First-principles data

Crystal, Symmetry, Method, Energy relative to the CuPt type structure [meV/atom]
hexagonal AlTi, "P-6m2, #187", PET-OMat-S (machine-learned potential), -44.15